First-principles data

crystal & symmetry & functional & minimum optical phonon frequency ω_min at the Γ point (imaginary modes negative) [cm⁻¹] \\
\hline
PbCu2O2 & C2/c, monoclinic & r2SCAN meta-GGA & 31.09 \\